formula; case; theory; remark; result
amorphous SiO2 with 4.1 OH per 100 Å² of surface; "reaction C3H9Si* + H2 → C3H10Si + H* at a full inhibitor layer of hexamethyldisilazane (bound by SiMe3(NHSiMe3) + H* → SiC3H9* + SiC3H11N; 2.8 per nm²), 1.45 nm² cell"; HSE06-D3(BJ)//r2SCAN+rVV10; "r2SCAN+rVV10 missed its lab check on layers' densities and losses; one patch of a glass that a learned potential made; the slab has a lower form"; "activation barrier (from the adsorbed state) 2.49 eV; transition-state energy (relative to the separated reactants) 2.45 eV; reaction energy (from the separated reactants to the adsorbed products) 0.74 eV; reaction energy (from the separated reactants to the separated products) 1.21 eV; desorption energy of the gaseous product 0.47 eV"
otherwise clean Si(001)-2×1, strained by −1.5% in its plane; "reaction BH2* → BH* + H* (decomposition of an adsorbed fragment; the group's H moves to a surface Si atom that is three or more bonds from its site, and its B atom bonds to a surface Si atom that is two bonds from its site) at the two atoms of one dimer (Si-BH2 and Si-H), 2.29 nm² cell"; RPBE//r2SCAN+rVV10; "r2SCAN+rVV10 missed its lab check on barriers; a lower path may exist; a state with two lone dangling bonds may have a lower, spin-polarized form; the surface rearranged as it relaxed"; "activation barrier (from the start of the path) 1.78 eV; reverse barrier 1.99 eV"
Si0.5Ge0.5(100)-(2×1), with one F on each dimer atom; "etch step (*Ge)(*Si)SiF2 + HF(g) → (*Si)SiF3 + *GeH (HF breaking the Si-Ge back bond; once the site has reacted with 1 F2), at a site where one Si atom starts bonded to F at 1.59, F at 1.59, Si at 2.34, Ge at 2.38 Å, 1.22 nm² cell"; ωB97M-V//r2SCAN+rVV10 with a CCSD(T) cluster correction; "r2SCAN+rVV10 missed its lab check on barriers; one random arrangement of the alloy"; "activation barrier (from the adsorbed state) 1.72 eV; transition-state energy (relative to the separated reactants) 1.26 eV; reverse barrier 2.31 eV"
amorphous Si3N4 surface with 4.3 NH2 nm⁻² and 4.3 NH nm⁻²; "reaction [C2H3O2]* + Hf(OiPr)4 → OiPr* + [C2H3O2]Hf(OiPr)3 (Hf(OiPr)4 = tetraisopropoxohafnium) at a full inhibitor layer of acetic acid (bound by AcOH + NH2* → C2H3O2* + NH3; 4.3 per nm²), less one molecule per cell,, 1.16 nm² cell"; rev-vdW-DF2//r2SCAN+rVV10; "not checked against measurements; crowded by its periodic images; from a constrained structure, not a true saddle; its edge-sharing tetrahedra may be unusually reactive; one patch of a glass that a learned potential made; the slab has a lower form"; activation barrier (from the adsorbed state) 1.98 eV